Simulation summary

a free-standing (100) film of 6 cation layers cut from polar orthorhombic (Pca21) HfO2 (polar axis c, with 2 HF taken up on each face per 25 Å² cell) was studied in r²SCAN+rVV10 (remark: not checked against measurements), where its CN_eff (cation layer 1 from the surface, two-face average) equals 6.8, its CN_eff (cation layer 2 from the surface, two-face average) equals 6.8 and its CN_eff (cation layer 3 from the surface, two-face average) equals 6.8.
a slab model of the monoclinic Hf₀.₅Zr₀.₅O₂ (110) surface (P21/c, free-standing, 8 cation layers) (layered Hf/Zr ordering, 2 adsorbed H₂O per face, 38 Å² surface cell) was studied in r²SCAN+rVV10 (remark: not checked against measurements), where its CN_eff (cation layer 1 from the surface, two-face average) equals 6.4, its CN_eff (cation layer 2 from the surface, two-face average) equals 6.85, its CN_eff (cation layer 3 from the surface, two-face average) equals 6.7 and its CN_eff (cation layer 4 from the surface, two-face average) equals 6.7.
a free-standing (100) film of 6 cation layers cut from non-polar orthorhombic (Pbcn) ZrO2 (indexed on a 5.0 × 5.6 × 5.2 Å cell, with 1 H2O taken up on each face per 29 Å² cell) was studied in r²SCAN+rVV10 (remark: not checked against measurements; the Pbcn crystal isn't quite a minimum), where its CN_eff (cation layer 1 from the surface, two-face average) equals 5.5, its CN_eff (cation layer 2 from the surface, two-face average) equals 6.0 and its CN_eff (cation layer 3 from the surface, two-face average) equals 5.9.
Within r²SCAN+rVV10, a free-standing (101) film of 6 cation layers cut from rutile (P42/mnm) TiO2 (2×1 cell, with 2 × (O replaced by NH) on each face per 50 Å² cell) (remark: not checked against measurements) is found to have a CN_eff (cation layer 1 from the surface, two-face average) of 4.6, a CN_eff (cation layer 2 from the surface, two-face average) of 5.4 and a CN_eff (cation layer 3 from the surface, two-face average) of 5.9.